Simulation summary

the Sn_Si substitutional defect at the (011) twin boundary of MnP-type NiSi (1.51 solute atoms/nm²) was studied in DFT (PBEsol) (remark: not checked against measurements), where its segregation energy from the same sort of site in bulk NiSi (negative if bound) (most stable site) equals -0.12 eV.